Calculated properties

Crystal & Symmetry & Functional & Remark & Heat of formation [eV/atom] \\
\hline
V$_3$Nb$_3$Pt$_2$ & R32, No. 155 & HSE06 hybrid DFT & doubtful: it includes the strain energy of another functional's geometry & -0.47 \\